C54 TiSi2 [Fddd], -1.6% equibiaxial strain in (100) / r²SCAN / d_max from Ti to its first coordination shell 2.743 Å / perpendicular strain ε⊥ along the (100) normal 0.501 %
PbTi2O5 [Pmmn], under an applied pressure of 6 GPa / r²SCAN / d_max from Ti to its first coordination shell 2.009 Å / volume change -15.59 %